{"formula": "cubic BiSb", "sg": "Fm-3m", "xc": "PBE+D3(BJ)", "remark": "doubtful", "D(E) averaged from about 0.2 eV below to about 0.2 eV above EF [states/eV per atom]": 0.175, "average band velocity magnitude at EF [10⁵ m/s]": 6.819}
{"formula": "monoclinic AsNb2O10Ta", "sg": "Pm", "case": "keeping the TaNb2VO10 lattice", "xc": "r2SCAN meta-GGA", "effective mass of electrons [m_e]": 1.16}